Computed values

Sc2Te3 (space group R-3), (11-20) surface, 14.1 Å film
functional: HSE
calculated smallest direct gap: 1.231 eV

Cd2SeTe (space group Cm)
functional: HSE
calculated smallest direct gap: 1.306 eV

Cu₂SnCl₆ (space group R3̄, no. 148), two-dimensional crystal, 1 ML
functional: HSEsol
calculated smallest direct gap: 2.413 eV

(110)-oriented SrPbSe₂ surface (space group P4/mmm, no. 123), 9.2 Å thick
functional: HISS+SOC
calculated smallest direct gap: 0.667 eV

Cs₃K₂AuAs₂ (space group R3̄m, no. 166)
functional: HISS
calculated smallest direct gap: 2.170 eV

Pb2Sn2S3Se (space group P4mm)
functional: HSE
calculated smallest direct gap: 0.377 eV

K₂TlPO₄ (space group Imm2, no. 44)
functional: GGA-PBEsol
calculated smallest direct gap: 3.732 eV

SbSeCl (space group R3̄m, no. 166), two-dimensional crystal, 2-layer
functional: PBEsol+D3(BJ)
calculated smallest direct gap: 1.511 eV

Ba₃MgGe₂ (space group Ibam, no. 72)
functional: HISS
calculated smallest direct gap: 0.570 eV
hole mass (harmonic mean over directions): 0.485 m_e

(112̄0)-oriented ordered Ba₀.₅Sr₀.₅O surface (space group P6̄m2, no. 187), 9.1 Å thick
functional: LDA
calculated smallest direct gap: 1.024 eV

Pb₃CdSSe₃ (space group Imm2, no. 44)
functional: HSE
calculated smallest direct gap: 1.584 eV
hole mass (harmonic mean over directions): 0.224 m_e

Mg2HgZnTe4 (space group P3m1)
functional: GGA-PBEsol
calculated smallest direct gap: 0.504 eV

NaSrBi, slab cut parallel to the (101̄0) plane, ~7 Å thick, indexed on the ordered crystal's axes, outermost Sr replaced by Ca
functional: HISS+SOC
calculated smallest direct gap: 0.454 eV

(100)-oriented ordered In₀.₂Al₀.₈Sb surface (space group I4̄, no. 82), 9.8 Å thick
functional: HSE
calculated smallest direct gap: 0.886 eV

(010)-oriented Cs₂Tl₃Cl₅ surface (space group C2/m, no. 12), 6.8 Å thick
functional: HSEsol
calculated smallest direct gap: 3.762 eV

(100)-oriented ordered In₀.₄Al₀.₆N surface (space group C2, no. 5), 7.3 Å thick
functional: HSE
calculated smallest direct gap: 1.591 eV